Simulation summary

Within RPBE//rev-vdW-DF2, the reaction NH3* + O* → NH2* + OH* on Rh(111) precovered with 9.9 O per nm² (1.01 nm² cell) (remark: the layer rearranges into a higher form than its reference, and a lower one may exist; the search may have missed a lower arrangement of the layer) is found to have an activation barrier from reactants adsorbed at infinite separation of 1.35 eV, a reverse reaction barrier with respect to separately adsorbed products of 0.57 eV and a coverage-induced shift of the transition-state energy from its clean-surface value, both relative to the gas phase of 1.83 eV.
the elementary step BH3* + Br* ⟶ BH2* + HBr* on Br-precovered Mo(110) at 6.2 Br per nm² (simulation cell of 1.12 nm² in the surface plane) was studied in RPBE//rev-vdW-DF2 (remark: the barrier may be too high, as the path starts above the reactants' lowest state), where its activation barrier from reactants adsorbed at infinite separation equals 2.51 eV and its reverse reaction barrier with respect to separately adsorbed products equals 0.71 eV.
Within rev-vdW-DF2, the elementary step cyclo[C(CH2)CHCHCHCH]* + O* -> cyclo[C(CH)CHCHCHCH]* + OH* on the Ru(0001) surface (remark: this method missed its lab check) is found to have an activation barrier from reactants adsorbed at infinite separation of 1.76 eV.